Task: estimate the rev-vdW-DF2 result for Mo2VSe6 in C2/m, #12.
Answer: mean distance d_avg of the 3 nearest atoms from the Se site 2.543 Å

Q: What does HSE06+D3 give for Hf2Te3SeCl4 in Cm, #8?
A: The mean distance d_avg of the 3 nearest atoms from the Se site is 2.644 Å.

Task: estimate the r2SCAN+D3(BJ) result for HfZrTaSe6 in Cm.
Answer: mean distance d_avg of the 3 nearest atoms from the Se site 2.648 Å

Q: What does r2SCAN+D3(BJ) give for InGa2Se3 in C2/m, #12?
A: The mean distance d_avg of the 3 nearest atoms from the Se site is 2.532 Å.

Task: estimate the r2SCAN+rVV10 result for AlGa3Sn4Se4 in Pm, #6.
Answer: mean distance d_avg of the 3 nearest atoms from the Se site 2.544 Å

Q: What does DFT-r2SCAN give for TaSe2 in P21/c?
A: The mean distance d_avg of the 3 nearest atoms from the Se site is 2.597 Å.